Tm2NiSn6 (Cmmm)
functional: r²SCAN
interband ε2 (3 eV): 18
interband ε2 (5 eV): 7.7